Calculated properties

We ran r²SCAN on Sc2Cu2Zn15 (R-3m) and found that its Im ε_inter at ħω = 3 eV is 23 and its Im ε_inter at ħω = 5 eV is 5.9.
We ran r²SCAN on BaPt2Sn2 (P2_1/m) and found that its reflectivity (450 nm) is 43 %, its reflectivity (550 nm) is 62 %, its reflectivity (633 nm) is 65 % and its reflectivity (650 nm) is 66 %.